Simulation summary

Compound  Space group  Functional  Remark  Magnetic moment per atom [μB/atom]
Sc2GeS  I4_1/amd  HSE06  -  0.0
KCuS (potassium copper sulfide)  Pnma  HSE06  -  0.0
KSb (potassium antimonide)  P2_1/c  r²SCAN  -  0.0
CdAg2GeTe4  I-4  HSEsol  -  0.0
Zr3Ba8Sb4O24  P-3m1  HSE06  -  0.0
BiPbS2F  P4/nmm  optB86b-vdW  -  0.0
Sr5Bi2Sb2 (strontium bismuth antimonide)  Cmce  r²SCAN  -  0.0
Ca4PdAu intermetallic  C2/c  r²SCAN  -  0.0
Sr2Au3As (strontium gold arsenide)  Fmmm  PBEsol  -  0.0
Li2Ti4O9 (lithium titanium oxide)  C2/m  r2SCANh  -  0.0
Ta3Si4 (tantalum silicide)  I4/mmm  r²SCAN  -  0.0
RhBO3  R-3c  PBE0  -  0.0
RaSi2O5  C2/c  r²SCAN  -  0.0
NpCo2Ge2 (neptunium cobalt germanide)  I4/mmm  r²SCAN  -  0.0
ErBa2SbO6  Fm-3m  r2SCAN0  4f moments left out  0.0
InGa2AlO6  C2/c  PBEsol  -  0.0
Bi3TeSe6  P2_1/m  r2SCAN+rVV10  -  0.0
Pt2InSb  P-6m2  r2SCAN+rVV10  -  0.0
TlScMo2O8 (thallium scandium molybdenum oxide)  P-3m1  r²SCAN  -  0.0
Zn2CoSiO5  C2/m  r2SCAN+U  -  0.0
Ti7Al6 intermetallic  R-3m  r²SCAN  -  0.0
BaTi5O11 (barium titanium oxide)  P2_1/c  r²SCAN  -  0.0
pyrite CuS2  -  r²SCAN  -  0.0
2H-TaSe2  -  rev-vdW-DF2  -  0.0